{"formula": "α-Al2O3", "sg": "R-3c", "case": "C on O's site next to Zr on Al's site, in its lowest form at each charge", "xc": "HSE06", "remark": "not checked against measurements", "Ω_rel for q = -1 with E_F at the valence-band maximum [Å^3]": 17.6, "defect relaxation volume in charge state -1 at E_F = E_CBM [Å^3]": 9.3, "strain derivative of the defect formation energy, dE_f/dε, for biaxial tension in the (001) plane, q = -1, E_F at the VBM [meV/%]": -575, "strain sensitivity of the defect formation energy under [100] uniaxial tensile stress, signed minimum over orientations (q = -1, Fermi level at VBM) [meV/%]": -209, "max. dE_f/dε over orientations (uniaxial stress ∥ [100], tensile ε > 0, q = -1, E_F = E_VBM) [meV/%]": -194}
{"formula": "β-Si₃N₄(0001) surface with 6.0 NH₂ groups and 6.0 NH groups per nm²", "case": "etch step (*N)2(*NH)Ge(NH2) + HF(g) + H2O(g) → (*N)2(*NH)GeF + H2O(g) + NH3(g) (HF replacing NH2, with H2O as the proton's relay; Ge in place of the reacting Si atom), 1.50 nm² cell", "xc": "rev-vdW-DF2//r2SCAN+rVV10", "remark": "r2SCAN+rVV10 missed its lab check on barriers", "E_a (from the adsorbed state) [eV]": 0.88}
{"formula": "monoclinic hafnium oxide", "case": "defect pair of a sulfur-on-oxygen substitution and a niobium-on-hafnium substitution, charge -1, spin 1, on the O site with 3 Hf at a mean 2.08 Å, about C1 symmetry, nucleus: Nb with 6 O at 2.16 to 2.25 Å and 1 S at 2.34 Å, part of the defect and with the most spin", "xc": "r2SCAN on HSE06 geometries", "remark": "not checked against measurements", "eQV_zz/h of the ⁹³Nb nucleus [MHz]": 62.7}
{"formula": "amorphous InGaZnO4 of low density (5.53 g/cm³)", "case": "Ga atom (neighbours O at 1.83, 1.84, 1.86 and 1.91 Å; nearest metal In at 3.02 Å; 5.27 Å from the defect) at an O vacancy holding one H (charge 0; as H on metal; the missing O was bonded to 1 In and 2 Zn; nearest metals Zn at 1.5 Å, Zn at 2.2 Å, In at 2.3 Å, Ga at 3.0 Å and Zn at 3.4 Å)", "xc": "LAK on r2SCAN geometries", "remark": "a learned potential made the glass; it may ionize in a larger cell; this form is never the stable one in HSE06", "s-channel spin population in the atom's projector augmented-wave sphere [electrons]": 0.002, "p-orbital spin population in the atom's PAW sphere [electrons]": 0.003, "d spin density integrated over the atom's PAW sphere [electrons]": 0.001}
{"formula": "reaction TiCpCl3* → TiCpCl2* + Cl* on Si/Ti-terminated C54-TiSi2(131) (axes a < b < c)", "xc": "rev-vdW-DF2", "remark": "this method missed its lab check; the barrier may be too low, as DFT didn't follow the whole path; it probably has a faster way to split", "transition-state energy relative to the adsorbed reactant [eV]": 0.01, "E_TS relative to the gas-phase reactant [eV]": -2.82}
{"formula": "hydroxylated (010) surface of β-Ga₂O₃ with OH densities of 5.8 nm⁻² (terminal) and 5.8 nm⁻² (bridging)", "case": "O atom (in CH4GaO; bonded to H and Ga, and to Ga of the surface; accepting an H bond from O) of the adsorbed product of the step O-GaMe2* + H2O → O-GaMe(OH)* + CH4 (earlier: GaMe3 binds at O-H and loses Me as CH4), coverage 0.73 per nm²", "xc": "r2SCAN ΔSCF on r2SCAN+rVV10 geometries", "remark": "its lab check passed, but had no case like this; the product may have lower forms", "O 1s BE (vs. E_vac of the adsorbate-free surface, one-point calibration to experiment) [eV]": 537.29, "O 1s BE shift from the substrate signal [eV]": 1.55, "O 1s XPS shift due to initial-state effects, measured from the substrate's own peak [eV]": 0.64, "O 1s core-level shift from the substrate line (final-state part only) [eV]": 0.91}
{"formula": "rhombohedral lanthanum aluminate", "case": "beryllium at an interstitial site, in the lowest form on its migration path", "xc": "r2SCAN", "remark": "rough, as the host's stress is far from linear; a rival form or path lies close; not checked against measurements", "lowest diagonal component of the elastic dipole tensor in its principal axes, for charge state +2 and a Fermi level at the valence band edge (positive if it swells the crystal) [eV]": 1.9, "middle eigenvalue of the elastic dipole tensor, charge state +2, E_F at the valence band maximum (positive for lattice expansion) [eV]": 8.5, "largest eigenvalue of the defect force-dipole tensor at charge +2, with the Fermi level at the valence band edge (positive when the defect expands the lattice) [eV]": 33.2}
{"formula": "a-In-Zn-O (cation ratio In:Zn = 1:5)", "case": "O atom (bonded to 4 Zn at 1.90 to 2.10 Å), defect-free, quenched sample 6", "xc": "LAK on r2SCAN geometries", "remark": "such values missed their lab check; a learned potential made the glass", "¹⁷O quadrupolar coupling constant C_Q [MHz]": -1.77}
{"formula": "m-zirconia", "case": "gold-on-zirconium substitution, net spin 1 μB at charge -4 and 0 μB at charge -5", "xc": "DD-r2SCAN + one-dimensional multiphonon theory with HSE06 coupling", "remark": "it has rearranged away from the named sites; one charge is never the lowest (negative U); an unsure charge correction; from an extrapolated curve; other routes probably dominate; the repulsion is overstated; such values missed their lab check badly, and real capture can be far faster", "σ_n(T = 300 K) for direct multiphonon capture of an electron at a defect of charge -4 [cm²]": 1.9e-22}
{"formula": "zinc blende gallium phosphide", "case": "boron at an interstitial site, in the growth that favours it most, with chemical potentials relative to the elements of -0.2 eV for B", "xc": "r2SCAN with HSE06 band edges", "remark": "a lower state may be missing; not checked against measurements", "formation energy at the VBM for charge state -3 [eV]": 10.77, "defect formation enthalpy with the Fermi energy at midgap [eV]": 4.28}
{"formula": "Pd₂Si (palladium silicide)", "sg": "P6̄2m", "case": "indium diffusion by exchange with a vacancy, on Pd's site, paired with a vacancy of Pd, rich limits set by the pure elements or spontaneous vacancies, ignoring other compounds", "xc": "optB86b-vdW on r2SCAN geometries", "remark": "the same calculation in r2SCAN missed its lab check; diffusion in real samples may be far faster", "E_a for diffusion, equilibrium c_v, Pd-rich [eV]": 2.68, "E_a for diffusion, equilibrium c_v, Si-rich [eV]": 1.67}
{"formula": "amorphous 2:3:1 indium-gallium-zinc oxide", "case": "Ga atom (bonded to 5 O at 1.84 to 2.27 Å), defect-free, quenched sample 8", "xc": "r2SCAN with semicore states", "remark": "such values missed their lab check; a learned potential made the glass", "C_Q(⁷¹Ga) [MHz]": 18.7}
{"formula": "PbZrO₃ (lead zirconate)", "sg": "Pbam", "case": "sulfur-on-oxygen substitution, on the 4f site with 2 Zr neighbours at a mean 2.05 Å", "xc": "r2SCAN", "nearest-neighbor S-O distance (charge state +6) [angstrom]": 1.54, "distance of the S atom from the lattice site, charge +6 [angstrom]": 2.05, "nearest-neighbor S-Zr distance (charge state 0) [angstrom]": 2.45, "distance of the S atom from the lattice site, charge 0 [angstrom]": 0.04, "nearest-neighbor S-Zr distance (charge state -2) [angstrom]": 2.47, "distance of the S atom from the lattice site, charge -2 [angstrom]": 0.18}
{"formula": "TiN (titanium nitride)", "sg": "Fm3̄m", "case": "lanthanum diffusion by exchange with a vacancy, on Ti's site, paired with a vacancy of Ti, rich limits set by the pure elements or spontaneous vacancies, ignoring other compounds", "xc": "optB86b-vdW on r2SCAN geometries", "remark": "the same calculation in r2SCAN missed its lab check; diffusion in real samples may be far faster", "E_a for diffusion, equilibrium c_v, Ti-rich [eV]": 5.77, "E_a for diffusion, equilibrium c_v, N-rich [eV]": 3.26}
{"formula": "In–As bond oxidation in In(OH)₂(H₂O)-AsH₂ (InAs cluster model) by aqueous H₂O₂", "case": "6 further explicit waters, etchant at 1 mol/L, an alternative to the lowest path found, multistep oxidation", "xc": "r2SCAN-D4/SMD//B3LYP-D4", "remark": "this method missed its lab check; the metal has fewer neighbors than in many solids, so may react far more easily than its film; the metal may hold too few waters; ωB97M-V's barriers on metals are below measured ones", "activation free energy at 25 °C (largest rise from the reactants or any earlier minimum) [kJ mol⁻¹]": 73.8}
{"formula": "WO₃ in the amorphous state", "case": "reaction W-O + H2O → W-OH + H-O of one molecule with one W-O bond, at one 1.83 Å bond picked as typical, with the attacked W bonded to 6 O, and the leaving O to 2 W at an angle of 112° to the bond", "xc": "transition-state theory on r2SCAN+rVV10", "remark": "not checked against measurements; a learned potential made the glass; other bonds change too; its cells are open ones, with large voids; includes the molecule's move from another atom, where it may react more easily; the attacked bond doesn't fully break; no tunnelling or back reaction", "log10 prefactor (s⁻¹, incl. ZPE term, 25 °C)": 14.6, "log10 prefactor (s⁻¹, incl. ZPE term, 400 °C)": 13.9, "log10 prefactor (s⁻¹, incl. ZPE term, 900 °C)": 13.7}